Formula; Symmetry; System; Functional; Remark; Result
antipolar Pbca Hf0.5Zr0.5O2 (001) slab in vacuum (6 cation layers); -; indexed on a 10.0 × 5.2 × 5.1 Å cell, Hf and Zr in alternate planes, at +3% biaxial strain, bare; r²SCAN+rVV10; "this method missed its lab check; it may have no barrier to the lower form; only metastable"; "change from the bulk in the spacing between cation layers 1 and 2 (counted from the face with the higher vacuum level) 1.6 %; change from the bulk in the spacing between cation layers 2 and 3 (counted from the face with the higher vacuum level) 2.4 %; change from the bulk in the spacing between cation layers 3 and 4 (counted from the face with the higher vacuum level) 2.5 %; change from the bulk in the spacing between cation layers 4 and 5 (counted from the face with the higher vacuum level) 2.2 %; change from the bulk in the spacing between cation layers 5 and 6 (counted from the face with the higher vacuum level) 1.2 %"
amorphous phase of In-Ga-Zn-O with 3:2:1 cation stoichiometry; -; "O atom (bonded to 2 In and 2 Ga; to 2 In and 1 Ga without the defect; 3.21 Å from the defect) at an O vacancy (charge 0; the missing O was bonded to 2 In and 1 Ga; nearest metals In at 1.7 Å, In at 1.9 Å, Ga at 2.6 Å, Ga at 3.1 Å and Ga at 3.4 Å)"; r2SCAN; "not checked against measurements; a learned potential made the glass; with the core hole its sign may differ"; "initial-state O 1s binding-energy shift (relative to its element's mean in the defect-free film) -0.14 eV; initial-state O 1s binding-energy shift (relative to the same atom without the defect) 0.01 eV"
short-circuited Au(111)/Pca2_1-Hf0.5Zr0.5O2(001)/Au(111) heterostructure; -; 8 cation planes thick, ordered alloy, fcc Au strained to fit the film, abrupt single-domain model, polarization counted from cubic fluorite, polarized from bottom to top, with one O moved from the film's outermost layer into the electrode at the bottom interface, one per 79 Å², neutral cell; r²SCAN+rVV10; "this method missed its lab check; an electrode reconstructed; includes a change in the film far from the defect"; energy to move that O into the electrode 3.45 eV
lone Bi adatom on the H-terminated 4H-SiC(0001) surface, one H per top-layer Si; -; unreacted with the surface; rev-vdW-DF2; "the same calculation in r2SCAN+rVV10 missed its lab check; rests on an intact structure that is metastable against reacting with the surface"; binding energy against the free atom (positive if bound) 0.17 eV
La2O3(0001) (hexagonal phase, clean surface); -; O atom (bonded to H and C, and to La of the surface) of intact adsorbed acetic acid, coverage 0.83 per nm²; HSE06 ΔSCF on r²SCAN+rVV10 geometries; "its lab check passed, but had no case like this; at best metastable, as a reacted form is lower; a little less sure, as it converged slowly"; core-level O 1s binding energy (from the vacuum level of the adsorbate-free surface, calibrated to one measured line) 536.99 eV
the reaction Ru(CH3NC(CH3)NCH2)(Me-amd)* → Ru(Me-amd)* + CH3NC(CH3)NCH2* on Al/Ru-terminated RuAl(110); -; Me-amd: N,N'-dimethylacetamidinate; RPBE//rev-vdW-DF2; "the barrier may be too low, as DFT didn't follow the whole path; the barrier may be far too high, as the path may not begin at the reactant's lowest pose"; activation barrier from the adsorbed reactant 1.61 eV
Co(CO)3(NO)* → Co(CO)3* + NO* on I-precovered, Si-terminated CoSi2(111) (5.4 I/nm²); -; 1.12 nm² cell; r²SCAN+rVV10//rev-vdW-DF2; "the same calculation in rev-vdW-DF2 missed its lab check on clean surfaces' barriers; the clean surface's value is doubtful; only an estimate, as no saddle converged"; energy of the transition state less that on the clean surface, both relative to the gas 0.73 eV
α-Al2O3; -; point defect Nb(Al), charge +1, spin 1/2, about C1 symmetry, nucleus: Al with 6 O at 1.82 to 2.01 Å, 2.87 Å from the atom with the most spin; r²SCAN on HSE06 geometries; the isotropic part lacks core polarization; "isotropic ²⁷Al hyperfine coupling a 14.8 MHz; axial ²⁷Al hyperfine coupling b (A∥ = a + 2b) 0.69 MHz"
amorphous phase of In-Ga-Zn-O with 1:3:6 cation stoichiometry; -; "Zn atom (bonded to 5 O; 3.45 Å from the defect) at an O vacancy holding one H (charge -1; as H on metal; the missing O was bonded to 1 In, 1 Ga and 2 Zn; nearest metals Zn at 1.5 Å, Ga at 1.7 Å, Zn at 2.0 Å, In at 2.6 Å and Ga at 3.5 Å)"; LAK on r²SCAN geometries; "such values missed their lab check; a learned potential made the glass; metals trap two of the electrons, and in HSE06 such forms are almost never as stable as charge +1"; quadrupole coupling C_Q of ⁶⁷Zn 13.4 MHz
amorphous ternary oxide containing indium and gallium in a mole ratio of 3 to 1; -; "In atom (bonded to 5 O; to 6 O without the defect; 2.58 Å from the defect) at interstitial H (charge +1; as a hydroxyl; nearest metals Ga at 2.2 Å, In at 2.6 Å, In at 2.6 Å, In at 2.7 Å and In at 2.7 Å)"; HSE06 on r²SCAN geometries; "such values missed their lab check, which had only other elements; a learned potential made the glass"; quadrupole coupling C_Q of ¹¹⁵In 296 MHz
GaN; -; Mg(Ga)-v(N) complex, net spin 0 μB at charge +2 and 1 μB at charge +1; r²SCAN + one-dimensional multiphonon theory with HSE06 coupling; "one charge is never the lowest (negative U); such values missed their lab check badly, and real capture can be far faster"; direct multiphonon capture cross-section at 300 K (hole capture at charge +1) 1.3e-19 cm²
Si dangling bond (backed by three Si) with added F near the interface of SiO2 on Si0.75Ge0.25(001) strained to Si; -; 0.8 Å into the Si0.75Ge0.25 from interface 2; HSE06; one site in one model; "net spin moment (charge state 0) 0.00 μB; length of the F atom's shortest bond, to Si (charge state 0) 1.609 Å; intrinsic atomic orbital (IAO) charge of the F atom (charge state 0) -0.53 e"
tetragonal HfO4Si; I41/amd; point defect La(Hf), charge 0, spin 1/2, about C1 symmetry, nucleus: Si with 4 O at 1.59 to 1.65 Å, 1.65 Å from the atom with the most spin; HSE06; the defect's images may have set the spin's place; "net spin on the atom (in its Voronoi cell) -0.008 electrons; net s spin on the atom (in its PAW sphere) -0.003 electrons; net p spin on the atom (in its PAW sphere) -0.007 electrons"
hexagonal Ru; P63/mmc; migration of the Ar interstitial; RPBE on rescaled r²SCAN geometries; "not checked against measurements; the small cell strains the interstitial, raising its energy; the small cell strains the saddle, raising its energy"; "migration barrier for diffusion in three dimensions (without zero-point energy) 0.95 eV; migration barrier for diffusion in three dimensions (with zero-point energy from r2SCAN) 0.92 eV"
2H-S2W; P63/mmc; point defect H(i), net spin 1 μB at charge 0 and 0 μB at charge -1; DD-r²SCAN; such values missed their lab check; "vertical emission energy if radiative (electron capture at charge 0) 0.23 eV; vertical photoionization energy (electron release from charge -1) 0.45 eV; vertical emission energy if radiative (hole capture at charge -1) 1.06 eV; vertical photoionization energy (hole release from charge 0) 1.28 eV"
As_Si substituent at a Si dangling-bond site with three N back-bonds near the Si3N4/polar-Al0.25Ga0.75N interfaces; -; 5.1 Å into the amorphous Si3N4 from interface 2, the N face, (000-1), of Al0.25Ga0.75N against Si3N4; TASK; "one site in one model; the same calculation in HSE06 missed its lab check"; "transition level above valence band of Al0.25Ga0.75N (0/-1) 2.58 eV; transition level above valence band of Al0.25Ga0.75N (-1/-2) 3.27 eV"